Simulation summary

Formula	Space group	Theory	Formation energy [eV/atom]
Cu2CdGeSeSTe2	Cm	MACE-MPA-0 (machine-learned potential)	-0.3